| crystal | system | theory | remark | isotropic ⁶⁹Ga hyperfine coupling a [MHz] | axial ⁶⁹Ga hyperfine coupling b (A∥ = a + 2b) [MHz] |
|---|---|---|---|---|---|
| monoclinic gallium(III) oxide | pair made of a vacancy on the O sublattice and a Li-for-Ga substitution (V_O–Li_Ga), charge +2, spin 1, on the Ga site with 4 O at a mean 1.84 Å and the O site with 3 Ga at a mean 1.91 Å, about Cs symmetry, nucleus: Ga with 4 O at 1.83 to 1.87 Å, 3.31 Å from the atom with the most spin, mean of 2 alike | r2SCAN on HSE06 geometries | the isotropic part lacks core polarization; in a test radical the isotropic part was over 25% off the all-electron value | -12.7 | 0.35 |
| α-gallium(III) nitride | pair made of a Fe-for-Ga substitution and a Ca-for-Ga substitution (Fe_Ga–Ca_Ga), charge +1, spin 5/2, about Cs symmetry, nucleus: Ga with 4 N at 1.94 to 1.97 Å, 3.17 Å from the atom with the most spin, mean of 2 alike | r2SCAN on HSE06 geometries | the ground state is unsure; the isotropic part lacks core polarization; in a test radical the isotropic part was over 25% off the all-electron value | 8.63 | 0.95 |